Crystal; Space group; Case; Functional; Remark; Result
(001) surface of monoclinic HfO2, hydroxylated with 7.6 bridging OH per nm²; -; "reaction O-AlMe(OiPr)* + H2O → O-Al(OH)(OiPr)* + CH4 (co-reactant's ligand exchange; following O-H* + AlMe2(OiPr) → O-AlMe(OiPr)* + CH4; the grafted Al is bonded to two O and one OH of the surface), 1.06 nm² cell"; HSE06-D3(BJ)//r2SCAN+rVV10; "r2SCAN+rVV10 missed its lab check on barriers; the barrier may be largely the molecule's release from another site"; "Ea (from the adsorbed state) 1.18 eV; saddle-point energy relative to the reactant asymptote 0.16 eV; reverse barrier from the adsorbed products 1.95 eV"
gaseous PO; -; name: phosphorus monoxide; G0W0@ωB97X-D3(BJ)//ωB97X-D3(BJ); not checked against measurements; "electron binding energy of occupied level 1, numbered downward from the highest with degenerate levels taken together 8.5 eV; electron binding energy of occupied level 2, numbered downward from the highest with degenerate levels taken together 13.2 eV; electron binding energy of occupied level 3, numbered downward from the highest with degenerate levels taken together 13.5 eV; electron binding energy of occupied level 4, numbered downward from the highest with degenerate levels taken together 13.9 eV; electron binding energy of occupied level 5, numbered downward from the highest with degenerate levels taken together 14.2 eV; electron binding energy of occupied level 6, numbered downward from the highest with degenerate levels taken together 17.8 eV"
wurtzite AlN; -; pair made of Be replacing Al and Sc replacing Al (BeAl–ScAl), charge +1, spin 1, about C1 symmetry, nucleus: Be with 3 N at 1.67 to 1.71 Å, part of the defect, 2.57 Å from the atom with the most spin; r2SCAN on HSE06 geometries; -; "isotropic hyperfine coupling constant for ⁹Be 4.20 MHz; axial hyperfine constant (A∥ − a_iso)/2 of the ⁹Be nucleus -0.29 MHz; e²qQ/h (⁹Be) 1.90 MHz; net unpaired spin inside the atomic Voronoi polyhedron 0.002 electrons"
gaseous HfCp(OMe)3; -; name: (cyclopentadienyl)trimethoxohafnium; G0W0@ωB97X-D3(BJ)//ωB97X-D3(BJ); not checked against measurements; "electron binding energy of occupied level 7, numbered downward from the highest with degenerate levels taken together 13.9 eV; electron binding energy of occupied level 8, numbered downward from the highest with degenerate levels taken together 15.0 eV; electron binding energy of occupied level 9, numbered downward from the highest with degenerate levels taken together 15.0 eV; electron binding energy of occupied level 10, numbered downward from the highest with degenerate levels taken together 15.2 eV; electron binding energy of occupied level 11, numbered downward from the highest with degenerate levels taken together 17.7 eV; electron binding energy of occupied level 12, numbered downward from the highest with degenerate levels taken together 18.2 eV"
anatase TiO2; I41/amd; Zn on Ti's site, net spin 1 μB at charge -1 and 0 μB at charge -2; DD-r2SCAN; one charge is never the lowest (negative U); "transition level ε(2−/−) measured from the VBM 1.23 eV; transition level ε(2−/−) measured down from the CBM 2.74 eV"
amorphous Ga2O3; -; "O atom (bonded to 2 Ga; to 3 Ga without the defect; 3.18 Å from the defect) at interstitial H (charge -1; as a hydroxyl; nearest metals Ga at 2.5 Å, Ga at 2.5 Å, Ga at 2.7 Å, Ga at 2.9 Å and Ga at 3.1 Å)"; HSE06 on r2SCAN geometries; "such values missed their lab check; a learned potential made the glass; metals trap two of the electrons"; ¹⁷O NMR quadrupolar coupling parameter C_Q 5.50 MHz
polar orthorhombic (Pca21) HfO2 with S on 1.56% of the anion sites; -; stress-free, Hf32O63S cell, single domain, axis 1 the long one and 3 along the polarization as counted from fluorite; r²SCAN; not checked against measurements; "stiffness tensor element c11 382 GPa; stiffness tensor element c22 402 GPa; stiffness tensor element c33 391 GPa; stiffness tensor element c23 130 GPa; stiffness tensor element c13 107 GPa; stiffness tensor element c12 148 GPa"
N diffusion along the Σ = 9 (114)[1-10] symmetric tilt boundary in body-centered cubic Ta; -; -; r²SCAN; this method missed its lab check; "N_i migration barrier, [1-10] direction 2.01 eV; N_i migration barrier, [22-1] direction 2.01 eV"
reaction Mo(C6H6)* → Mo(cyclo[CCHCHCHCHCH])* + H* on Si-terminated Mo3Si(110) precovered with 17.7 Si per nm²; -; 1.35 nm² cell; harmonic transition-state theory on r2SCAN+rVV10//rev-vdW-DF2; "the same calculation in rev-vdW-DF2 missed its lab check on clean surfaces' barriers; the surface itself rearranges; the layer rearranges into a lower form than its reference; the barrier may be far too high, as the path may not begin at the reactant's lowest pose; the search may have missed a lower arrangement of the layer; the barrier may be too low, as DFT didn't follow the whole path"; log10 of the site-normalized backward rate constant in s⁻¹ at unit coverages, 300 °C -4.3
zinc-blende GaAs; F-43m; pair made of Te replacing As and Zn replacing Ga (TeAs–ZnGa), charge 0, atom: Zn with 3 As at 2.41 Å and 1 Te at 2.68 Å, part of the defect; PBEsol ΔSCF on r2SCAN geometries; "such values missed their lab check, which had only other elements; one k-point can split like atoms by about 0.3 eV"; Zn 2p binding energy minus that of zinc substituting for gallium in charge state -1 0.43 eV
interstitial O near the Si(110)/SiO2 interface; -; 1.2 Å into the Si from interface 2, bonded to 2 Si at charge 0, bonded to 2 Si at charge -2; r²SCAN; "one site in one model; shallow levels aren't counted"; defect charge stable across the Si bandgap 0.00 e
2H-WSe2; P63/mmc; O on Se's site next to P on Se's site, 2H polytype, at the measured lattice, charge 0, C1 symmetry, local vibrational mode: the highest of 7; r²SCAN; -; "harmonic vibrational frequency 524 cm⁻¹; ¹⁸O-labelled mode wavenumber in the harmonic approximation (label replacing the ¹⁶O of the defect) 496 cm⁻¹"